[PET-OMAD-S (machine-learned potential)] ordered Ta₀.₂₅Nb₀.₇₅C [Pmm2, No. 25], vanadium-on-Ta substitution, 1 in 4: substitution energy = 0.54 eV
[PBE] ordered In₀.₅Ga₀.₅Sb [P1, No. 1], Se-on-Sb substitution (SeSb) (next to 2 Ga and 2 In), 1 in 18 (remark: doubtful: it includes the strain energy of another functional's geometry): substitution energy = -0.55 eV
[LDA] SnGe2Si2 [Cm], P substituting for Si (site 3 of 4), 1 in 12 (remark: doubtful): substitution energy = 0.27 eV
[LDA] LiAsF₆ (lithium hexafluoroarsenate(V)) [R3̄, No. 148], Sb-on-As substitution (SbAs), 1 in 4 (remark: doubtful: it includes the strain energy of another functional's geometry): substitution energy = -1.41 eV
[SevenNet-l3i5 (machine-learned potential)] MoTe₂ (molybdenum(IV) telluride) [P2₁/m, No. 11], Sb-on-Te substitution (SbTe) (site 3 of 4), 1 in 16 (remark: doubtful: it includes the strain energy of another functional's geometry): substitution energy = 0.68 eV
[r²SCAN] ordered InSb₀.₂₅P₀.₇₅ [P4̄3m, No. 215], Ge-on-Sb substitution (GeSb), 1 in 4 (remark: doubtful): substitution energy = 0.92 eV
[PET-OMat-S+D3(BJ) (machine-learned potential)] ordered Hf₀.₅Ti₀.₅O₂ [I4̄m2, No. 119], Nb-on-Hf substitution (NbHf), 1 in 5: substitution energy = 3.29 eV
[LAK] Sn₂PbSSe₂ [P3m1, No. 156], Bi-on-Pb substitution (BiPb), 1 in 4 (remark: doubtful: it includes the strain energy of another functional's geometry): substitution energy = 1.66 eV
[PBE] GaIn₂AsSb₂ [P3m1, No. 156], Se-on-Sb substitution (SeSb) (next to 1 Ga and 3 In), 1 in 8 (remark: doubtful: it includes the strain energy of another functional's geometry): substitution energy = -0.68 eV
[PBE] ordered TiSi₀.₅Ge₀.₅ [Pmmm, No. 47], Al-on-Ge substitution (AlGe), under -1.2% of biaxial strain in the (100) plane (on the ordered crystal's own axes), 1 in 8: substitution energy = 0.09 eV
[r²SCAN] CSiO₄ [I4₁md, No. 109], As-on-O substitution (AsO) (1-fold site), 1 in 16: substitution energy = 7.76 eV
[LDA] rutile GeO2 [P42/mnm], Ga substituting for Ge, 1 in 8: substitution energy = 1.38 eV
[PBEsol] CuPt-ordered Ga₀.₅Al₀.₅As, Ge-on-As substitution (GeAs) (next to 1 Al and 3 Ga), 1 in 14: substitution energy = 1.43 eV
[PET-OMat-S (machine-learned potential)] ScGe2SbTe5 [P3m1], Zr substituting for Sc, 1 in 4 (remark: doubtful: it includes the strain energy of another functional's geometry): substitution energy = 0.76 eV
[PET-OMat-S (machine-learned potential)] CuCd₃Th₈ [P422, No. 89], Au-on-Cd substitution (AuCd) (site 3 of 3), 1 in 6: substitution energy = -1.16 eV
[PBEsol] ordered Sn₀.₃₇₅Si₀.₆₂₅ [Amm2, No. 38], In-on-Sn substitution (InSn) (site 2 of 3), 1 in 12: substitution energy = 0.20 eV